Task: estimate the HSE06 hybrid DFT result for an Al vacancy near the interface of pseudomorphic Al0.5Ga0.5N on GaN(0001) (6.0 Å into the Al0.5Ga0.5N from interface 2, the N face, (000-1), of GaN against Al0.5Ga0.5N, at a site bonded to 4 N) (remark: one site in one model; this method missed its lab check; includes rebonding).
Answer: ε_vert(-2→-3) − E_VBM(GaN) 2.73 eV, E_relax after vertical transition (-2 → -3) 0.83 eV, ε_vert(-3→-2) − E_VBM(GaN) 1.30 eV, E_relax after vertical transition (-3 → -2) 0.60 eV and configuration coordinate displacement ΔQ for the -2/-3 transition 2.3 amu^½ Å

Task: estimate the HSE06 hybrid DFT result for missing N atom near the interface of a SiO2 film on GaN(1-100) (3.3 Å into the GaN from interface 1, at a site bonded to 4 Ga) (remark: one site in one model; this method missed its lab check; includes rebonding).
Answer: ε_vert(+1→0) − E_VBM(GaN) 3.88 eV, E_relax after vertical transition (+1 → 0) 0.86 eV, ε_vert(0→+1) − E_VBM(GaN) 1.93 eV, E_relax after vertical transition (0 → +1) 1.10 eV and configuration coordinate displacement ΔQ for the +1/0 transition 6.7 amu^½ Å